Simulation summary

Task: estimate the DFT-r2SCAN result for Nd₆Ti₈O₂₅ (space group P-1).
Answer: volume 13 Å³ per atom

Task: estimate the a learned potential, Reuss's bound at 300 K, on a structure that the potential relaxed and DFT didn't result for LiZr₂S₄ (space group Fd-3m).
Answer: Reuss bulk modulus at 300 K by a learned potential 63 GPa

Q: What does DFT-PBEsol give for NaTc₃O₉ (space group P-3m1)?
A: The formation energy is -1.6 eV per atom.

Task: estimate the DFT-r2SCAN result for LuZrCN (space group R3m).
Answer: volume 13 Å³ per atom

Q: What does r²SCAN+rVV10 give for KTlGe (space group P4₂/mmc)?
A: The magnetic moment is 0.0 μB per atom.

Task: estimate the r²SCAN+rVV10 result for Li₄ZnSi₃ (space group P3m1).
Answer: density 2.41 g/cm³, cohesive energy 2.98 eV/atom and states at Fermi level 0.207 per eV per atom

Q: What does DFT-r2SCAN give for Sc₂TiO₅ (space group Cmcm)?
A: The magnetic moment is 0.0 μB per atom.

Task: estimate the r²SCAN+rVV10 result for Cs₂Pd₃Bi₃ (space group P-6m2) (spin-unpolarized).
Answer: formation energy -0.4 eV per atom

Q: What does DFT-HSE06 give for CaAgCl₃ (space group R-3c)?
A: The calculated least direct gap is 4.96 eV.

Task: estimate the DFT-HSE06 result for HfBr₂F₂ (space group I4/mmm).
Answer: calculated least direct gap 3.81 eV

Task: estimate the DFT-HSE06 result for Ra₂PdZrO₆ (space group R3m).
Answer: calculated band gap 3.5 eV

Q: What does DFT-r2SCAN give for AgFeSe₂ (space group Pna2₁)?
A: The magnetic moment is 0.0 μB per atom.